First-principles data

## orthorhombic Be6P2BiAs (space group #42)
DFT (PBE) results
average volume per atom: 15.1 Å³/atom